Calculated properties

According to DFT (PBEsol), C2 Mo1 Si1 [No. 156] (P3m1 configuration, 25% heteroatomic pairs) has an electronic DOS in a window of about ±0.4 eV centered on the Fermi energy of 0.399 states/eV per atom. According to rev-vdW-DF2, Mo3 S8 Ti1 [No. 187] (-3% biaxial strain parallel to (0001), zero out-of-plane strain) (remark: doubtful: the average over energy may be far from the value at the Fermi level itself, and can even change the other way) has an electronic DOS in a window of about ±0.4 eV centered on the Fermi energy of 0.143 states/eV per atom. At the r2SCAN+rVV10 level, C9 Si7 [No. 25] (pressurized to 1.5 GPa) shows an electronic DOS in a window of about ±0.4 eV centered on the Fermi energy of 0.049 states/eV per atom. According to DFT (PBEsol), Ta2NbWO8 [Imm2] (+0.8% biaxial strain in the (001) plane) has an electronic DOS in a window of about ±0.4 eV centered on the Fermi energy of 0.397 states/eV per atom, a strain energy of 1.874 meV per atom and an average in-plane stress (σxx + σyy)/2 (tensile > 0) of 3.349 GPa. According to optB88-vdW, Pt5 S1 Se6 Te3 [No. 156] (+1% biaxial strain parallel to (0001), zero out-of-plane strain) has an electronic DOS in a window of about ±0.4 eV centered on the Fermi energy of 0.344 states/eV per atom. According to r2SCAN meta-GGA, Al8 N3 P2 Sb3 [No. 156] has an electronic DOS in a window of about ±0.4 eV centered on the Fermi energy of 0.235 states/eV per atom. According to DFT (PBE), Si4 Ta1 V1 [No. 21] has an electronic DOS in a window of about ±0.4 eV centered on the Fermi energy of 0.378 states/eV per atom. At the DFT (PBEsol) level, pyrite-type osmium ditelluride (remark: doubtful) shows an electronic DOS in a window of about ±0.4 eV centered on the Fermi energy of 0.102 states/eV per atom. At the r2SCAN meta-GGA level, Ge11 Sn5 [No. 25] (+1.5% biaxial strain parallel to (010), zero out-of-plane strain) shows an electronic DOS in a window of about ±0.4 eV centered on the Fermi energy of 0.050 states/eV per atom. At the PBE+D3(BJ) level, Re2 S3 Se1 [No. 6] shows an electronic DOS in a window of about ±0.4 eV centered on the Fermi energy of 0.298 states/eV per atom. According to r2SCAN meta-GGA, S4 V1 W1 [No. 164] has an electronic DOS in a window of about ±0.4 eV centered on the Fermi energy of 0.149 states/eV per atom, a near-EF spin polarization of -35.12 % and a largest atomic spin magnetic moment of 0.840 μ_B. According to optB88-vdW, Mo1 Te8 W3 [No. 6] has an electronic DOS in a window of about ±0.4 eV centered on the Fermi energy of 0.304 states/eV per atom.